crystal	space group	system	method	remark	E_a for diffusion at constant c_v [eV]
titanium mononitride	Fm-3m, #225	Ni diffusing by the vacancy mechanism, replacing nitrogen, with a nitrogen-site vacancy as its partner	PBEsol on r²SCAN geometries	the same calculation in r2SCAN missed its lab check	2.68